Simulation summary

| crystal | space group | case | theory | result |
|---|---|---|---|---|
| Y2O2Te | I4/mmm | - | r2SCAN | magnetization M 0.00 μB per atom |
| Bi2MnO4 | P42/mbc | - | r2SCAN+U | magnetization M 0.00 μB per atom |
| NiMnF6 | R-3 | temperature: 300 | HSE06 | 4-phonon scattering normalised by total scattering for heat-transporting modes at 300 K (phonon Boltzmann equation, HSE06 hybrid DFT) 15.1 %; phonon mean free path at 50% cumulative lattice thermal conductivity at 300 K (BTE, HSE06) 22.3 nm |
| SnSb2F12 | Pa-3 | - | HSE06+D3 | magnetization M 0.00 μB per atom |